DFT results

DFT (r2SCAN) gives the (110) face of cubic magnesium cadmium oxide (MgCd3O4) in P-43m, No. 215 (terminated by O over 2 Cd, from the bulk band edges) an electron affinity of 5.2 eV.
hybrid DFT (HSE06) gives the (001) face of tetragonal As4GeSiZn2 in I-4, No. 82 (terminated by half a layer of As over ZnSi, from the bulk band edges) an ionisation energy of 5.5 eV.
r2SCAN with HSE06 band edges predicts that the point defect v(Zr) in monoclinic ZrTiO4 (zirconium titanate) in P2/c, No. 13 has a number of unpaired electrons per defect of charge +4 of 0.00, a number of unpaired electrons per defect of charge +3 of 1, a number of unpaired electrons per defect of charge 0 of 2, a number of unpaired electrons per defect of charge -1 of 1, a number of unpaired electrons per defect of charge -2 of 0.00 and a number of unpaired electrons per defect of charge -4 of 0.00.
r2SCAN+rVV10 gives triclinic Zn2P2S6 (zinc phosphorus trisulfide) in P-1, No. 2 a monolayer thickness excluding van der Waals radii of 4.09 Å, a d_interlayer (bulk) of 6.59 Å and a minimum interatomic separation between neighbouring layers of 3.67 Å.
DFT (r2SCAN) gives the (110) face of tetragonal W2B (ditungsten boride) in I4/mcm, No. 140 (terminated by half a layer of W over 2 W) an electron work function of 4.5 eV.
r2SCAN with HSE06 band edges predicts that the point defect v(As) in tetragonal As4Be2SiSn in I-4, No. 82 has an emission bandwidth at 300 K for electron capture by a center of charge +1 of 0.26 eV.
DFT (r2SCAN) gives the (001) face of monoclinic K4Mo2O6S2·3H2O in C2/c, No. 15 (terminated by OH over K) a perpendicular relaxation of the outermost hydrogen atoms away from the slab's central plane of -0.14 Å and a perpendicular relaxation of the outermost oxygen atoms away from the slab's central plane of -0.07 Å.
r2SCAN+rVV10 with HSE06 band edges gives the point defect v(Te) in tetragonal CuAlTe2 (copper aluminum ditelluride) in I-42d, No. 122 (remark: further charges may be stable) a number of unpaired electrons per defect of charge +2 of 0.00, a number of unpaired electrons per defect of charge 0 of 0.00, a number of unpaired electrons per defect of charge -1 of 1 and a number of unpaired electrons per defect of charge -2 of 0.00.
DFT (r2SCAN) gives the (010) face of monoclinic Y2SiO5 (yttrium orthosilicate) in P2_1/c, No. 14 (terminated by O over Y2O2, from the bulk band edges) an electron affinity of 1.4 eV.
DD-RSH-CAM gives P on N's site in gamma-Si3N4 in Fd-3m (remark: further charges may be stable) an ε(4+/1+) − E_v of 1.64 eV, an E_c − ε(4+/1+) of 3.75 eV, an ε(1+/0) − E_v of 1.98 eV, an E_c − ε(1+/0) of 3.41 eV, an ε(0/1-) − E_v of 4.84 eV and an E_c − ε(0/1-) of 0.56 eV.
DFT (r2SCAN) predicts that the (101) surface of RuAs in Pnma (ending in As over As and 2 Ru) has an electron work function of 5.0 eV.
r2SCAN+rVV10 with HSE06 band edges predicts that the point defect F(Se) in tetragonal cadmium beryllium selenide (Cd4BeSe5) in I-4, No. 82 (Wyckoff position 8g (0.09, 0.82, 0.78), chemical potential limit giving the lowest defect formation energy) has a defect formation energy of the +1 charge state for E_F at the valence band edge of 0.62 eV, a defect formation energy of the 0 charge state for E_F at the valence band edge of 2.33 eV and a defect formation energy of the -1 charge state for E_F at the valence band edge of 3.44 eV.